formula  space group  method  result
Na2Ho2B2TeO10  P21/c  r²SCAN shifted to the HSE06 gap  RI at 589 nm (close to the ab-plane normal) 1.77; refractive index at 589 nm for light polarized along b 1.77; 589 nm refractive index along an indicatrix axis inclined at 6° to a 1.79
PBr7 (phosphorus heptabromide)  No. 62  r²SCAN+rVV10  effective mass of electrons along the crystallographic c axis 0.96 m_e; electron effective mass along b 1.1 m_e; electron effective mass along the a axis 3.3 m_e